one-shot HSE06 on r2SCAN+rVV10 orbitals and geometries run on antipolar Pbca ZrO2 (100) slab in vacuum (6 cation layers), Miller indices referred to a 10.1 × 5.3 × 5.1 Å cell, 4 H2O adsorbed per 27 Å² surface cell on each side (remark: not checked against measurements) finished: E_form from bulk monoclinic P21/c and free molecular H2O at 0 K = -121.0 meV per cation, energy of the parent bulk crystal relative to the bulk monoclinic (P21/c) phase = 54.5 meV per cation